InS, free-standing 2D crystal by optB86b-vdW => electron affinity 4.73 eV
SnBiSbTe4, free-standing 2D crystal by PBEsol => electron affinity 4.36 eV